DFT results

FeAl [R-3m] by DFT-r2SCAN => worst-axis resistivity scaling figure of merit ρ<sub>0</sub> × λ 24.6 ×10⁻¹⁶ Ω m², spin polarization of the current 79 %
Sr<sub>2</sub>Zn<sub>3</sub>Ga<sub>4</sub>Al [No. 115] by DFT-r2SCAN => worst-axis resistivity scaling figure of merit ρ<sub>0</sub> × λ 25.6 ×10⁻¹⁶ Ω m²